Computed values

Within BLYP, the (0001) surface of VIr3 (space group P63/mmc) (4.3 Å film) is found to have an electron work function of 4.46 eV.

A neutral platinum-site vacancy (site 1 of 4) in Pt9Cu2In (space group P4/mmm, No. 123) (supercell size: 24 atoms, reference: pure elements) was studied in GGA-PBEsol, where its defect formation enthalpy ΔH_f equals 0.96 eV.

Within r²SCAN, cobalt at the platinum position in Zr2Pt2AlBi (space group Fdd2, No. 43) (1 out of 8) is found to have a ΔE_sub of 2.32 eV.

Germanium at the silicon position in CrB-type ZrSi (1 out of 12) was studied in r2SCAN+SOC, where its DOS within ~0.4 eV of E_F equals 0.320 states/eV per atom.

Within r²SCAN, thallium at the aluminum position in Fe2Al3Si (space group Fd-3m, No. 227) (1 out of 12) is found to have a lattice constant a of 10.76 angstrom, a mean dopant-site bond length (CN = 14) of 2.860 angstrom and a volumetric strain based on volume per atom of 2.574 %.

HfCoNiIn (space group F-43m, No. 216) was studied in r²SCAN (remark: doubtful), where its minimum optical phonon frequency ω_min at the Γ point (imaginary modes negative) equals 164.2 cm-1.

Within HSE06+D3(BJ), an atomically thin sheet of ordered Hf0.5Ti0.5Te2 (space group P2/m, No. 10) (2-layer) is found to have a calculated E_g of 0.00 eV.

Ca2Mg5As3N2 (space group I4/mmm, No. 139) was studied in SG4, where its DOS within ~0.4 eV of E_F equals 0.485 states/eV per atom.

Within GGA-PBEsol, a neutral aluminum-site vacancy (site 3 of 3) in NbNi4Al5 (space group P4/mmm, No. 123) (supercell size: 40 atoms, reference: pure elements) is found to have a defect formation enthalpy ΔH_f of 2.81 eV.

Silicon at the gallium position in Ca3Cu7Ga2 (space group C2/m, No. 12) (1 out of 6) was studied in r²SCAN, where its DOS within ~0.4 eV of E_F equals 0.444 states/eV per atom.

The (010) surface of VCr5 (space group Cmmm) (12.0 Å film) was studied in GGA-PBEsol, where its electron work function equals 4.89 eV.

A neutral Mg-on-Ni antisite in MgNiF5 (space group C2/c) (28-atom cell) was studied in HSE06 (remark: not the ground state; doubtful), where its calculated largest energy gap near the Fermi level equals 1.543 eV.

Within GGA-PBEsol, a neutral strontium-site vacancy (4-fold site) in Sr5BiAs2 (space group I4/mcm, No. 140) (calculated in a cell of 32 atoms) is found to have a DOS within ~0.4 eV of E_F of 0.274 states/eV per atom.

Within rVV10, an atomically thin sheet of InBiS (space group C2/m, No. 12) (5-layer) is found to have an electron effective mass m* of 0.10 m0.

TaIr(100) (space group Pmma, No. 51) (6.9 Å thick layer) was studied in HSE06, where its calculated E_g equals 0.00 eV.

Ba2Ge2AsP3 (space group C2, No. 5) was studied in r²SCAN, where its P–neighbour distance averaged over the 2 closest atoms equals 2.337 angstrom and its As–neighbour distance averaged over the 2 closest atoms equals 2.442 angstrom.